Computed values

We ran PBEsol on Sr3Ca3Au2ZnHg (Amm2, no. 38) and found that its average distance d_avg from Zn to the 9 nearest atoms is 3.289 Å.